First-principles data

| formula | symmetry | case | functional | result | observed |
|---|---|---|---|---|---|
| wurtzite ZnTe | P63mc | (11-20) surface | r2SCAN meta-GGA | surface energy σ 0.3 J/m2 | ZnTe (F-43m): surface energy = 0.56 J/m² ((110) face, fracture energy, fracture experiments) |
| MgZn4Te5 | I-4 | - | r2SCAN+rVV10 | ρ 5.27 g/cc; energy above the convex hull of competing phases 10 meV/atom; cohesion energy 2.73 eV/atom | - |